r²SCAN+rVV10 gives Sn2SbSe6 (P-31m) an incompressibility of 30 GPa. r²SCAN+rVV10 gives ScMgNaGe2Se6 (P312) an incompressibility of 30 GPa. r²SCAN+U gives Mg4Fe8(SO4)7(SeO4)F8 (P1) an incompressibility of 69 GPa. DFT-r2SCAN predicts that AlMg2LiO4 (Pmc2_1) has an incompressibility of 166 GPa.